PET-OMat-S (machine-learned potential) gives Ag$_{2}$TlFeS$_{4}$ in I$\bar{4}$ (remark: without LO-TO splitting) a highest zone-center phonon frequency of 315 cm-1.
DFT-PBEsol gives YGaGe in P63/mmc (remark: without LO-TO splitting) a highest zone-center phonon frequency of 269 cm-1.
SevenNet-0 (machine-learned potential) gives KTi₂NbO₆ (potassium titanium niobium oxide) in C2/m, #12 (remark: without LO-TO splitting) a highest zone-center phonon frequency of 645 cm-1.
DFT-PBEsol predicts that Cu4AgAl5 in P4/mmm (remark: without LO-TO splitting) has a highest zone-center phonon frequency of 281 cm-1.